First-principles data

Calculations on Te substituting for As (next to 4 In) in In7GaAs8 (I-4m2) (1 in 16) with DFT (r2SCAN) yield a substitution energy of 0.57 eV.
With r2SCAN+rVV10, we obtain for a neutral Cr vacancy in TaWCr2 (P4/mmm) (32-atom cell, from the pure elements) a defect formation energy of 2.75 eV.
Calculations on ZnAl2O4 spinel (Fd-3m) with M05-2X yield a theoretical widest gap near the Fermi level of 9.742 eV and a theoretical gap between filled and empty levels of 9.742 eV.
With HSEsol, we obtain for As substituting for Te in Ga2S2Te (I41md) (1 in 6) a theoretical gap between filled and empty levels of 1.423 eV, a net spin moment of the cell of 1 μB and a largest spin moment on one atom of 0.453 μB.